- Ca₂Pd₃ (P4/mbm): MS-PBEl (remark: doubtful: it includes the strain energy of another functional's geometry) heat of formation -0.54 eV atom⁻¹
- Hf₄Se₅Te₃ (Pm), freestanding sheet, 1 layer thick: TM (remark: doubtful: it includes the strain energy of another functional's geometry) heat of formation -1.12 eV atom⁻¹
- Sn2ReWS6Se2 (Cm): r²SCAN+D3(BJ) heat of formation -0.33 eV atom⁻¹
- In₂Ga₂SSe₃ (P3m1): r²SCAN+D3(BJ) (remark: doubtful: it includes the strain energy of another functional's geometry) heat of formation -0.65 eV atom⁻¹
- TiZn (P4/mmm): LDA (remark: doubtful: it includes the strain energy of another functional's geometry) heat of formation -0.22 eV atom⁻¹
- CaLaCuTe₃ (P2₁/m): r²SCAN+rVV10 heat of formation -1.37 eV atom⁻¹
- Nb3V3IrAu (R3): PBEsol heat of formation -0.25 eV atom⁻¹
- CsLuTe₂ (R-3m): r2SCAN heat of formation -1.58 eV atom⁻¹